DFT results

compound, symmetry, system, functional, remark, result, experiment
bcc W(111)/tetragonal MoSi2(110), -, -, r2SCAN+rVV10, -, W_sep 4.60 J/m2; shortest interatomic distance across the interface 2.37 Å; Φ(W) − Φ(MoSi2) 0.0604 eV, -
Td-WTe2(001)/trigonal MgI2(0001), -, -, r2SCAN+rVV10, this method failed a lab check: work of separation, W_sep 0.218 J/m2, -
tetragonal NdOBr(001)/cubic CdTe(100) heterostructure, -, -, r2SCAN+rVV10 with HSE06 band edges, 4f levels left out, valence band offset ΔE_v (positive if lower in CdTe) -2.86 eV; conduction band offset ΔE_c (positive if lower in CdTe) 1.35 eV, -
InAlN2, Pna21, -, HSE06, -, calculated smallest direct gap 2.78 eV; calculated E_g^SOC 2.77 eV, "Al0.5In0.5N (alloy, wurtzite, P63mc): optical gap = 2.56 eV (film, sputtered on sapphire, degenerate n-type 10^20-10^21 cm-3, Burstein-Moss shifted)"
Sn(100) on SrSnO3(001), -, -, r2SCAN+rVV10, this method failed a lab check: a work of adhesion's change between two substrates, W_sep 1.08 J/m2; work of adhesion W_ad (at most 2γ_metal) 1.08 J/m2; angle of contact 34.9 deg, -
"Fm-3m LiCl(100) on I4/mmm Ba2ZrS4(001), fit 2", -, -, r2SCAN+rVV10 with HSE06 band edges, -, valence band offset ΔE_v (positive if lower in Ba2ZrS4) -2.43 eV; conduction band offset ΔE_c (positive if lower in Ba2ZrS4) 4.10 eV, -
Fm-3m RbI(110) on Immm CsS(101), -, -, r2SCAN+rVV10 with HSE06 band edges, -, valence band offset ΔE_v (positive if lower in CsS) -1.93 eV; conduction band offset ΔE_c (positive if lower in CsS) -0.0321 eV, -
film of tetragonal W2B(001) on tetragonal WO3(001), -, -, r2SCAN+rVV10 with HSE06 band edges, this method failed a lab check: a barrier's change between two metals on one substrate, Φ_Bn -1.10 eV; Φ_Bp 2.76 eV, -
rutile RuO2(101)/grossite CaAl4O7(100), -, -, r2SCAN+rVV10, -, shortest interatomic distance across the interface 1.86 Å; interfacial dipole shift 0.712 eV, -
BeSnN2, Pna21, -, r2SCAN, -, average volume per atom 11.0 Å^3/atom, -
CaHfO3/PbSnO3 on GdScO3(001), -, -, a dielectric-dependent hybrid + spin-orbit coupling, -, valence band offset ΔE_v (positive if lower in PbSnO3) -0.804 eV; calculated E_g(CaHfO3) 6.71 eV; calculated E_g(PbSnO3) 3.22 eV, -
ErIr3B2, P6/mmm, (30-31) slab, r2SCAN, -, specific surface energy 2.13 J/m2, -
orthorhombic SrRuO3(010)/orthorhombic YGe3(010), -, -, r2SCAN+rVV10, -, W_sep 5.32 J/m2; shortest interatomic distance across the interface 2.15 Å; Φ(SrRuO3) − Φ(YGe3) 2.08 eV, -
P63/mmc BN(0001) on Fm-3m Xe(111), -, -, r2SCAN+rVV10 with HSE06 band edges, -, valence band offset ΔE_v (positive if lower in Xe) 1.34 eV; conduction band offset ΔE_c (positive if lower in Xe) -0.111 eV, -
cubic TbHg(110)/hexagonal AlN(11-20), -, -, r2SCAN+rVV10, -, shortest interatomic distance across the interface 2.26 Å; interfacial dipole shift -0.136 eV, -
film of B2 HoRh(100) on monoclinic ZrO2(11-1), -, -, r2SCAN+rVV10 with HSE06 band edges, this method failed a lab check: a barrier's change between two metals on one substrate; 4f levels left out, Φ_Bn 0.754 eV; Φ_Bp 4.45 eV, -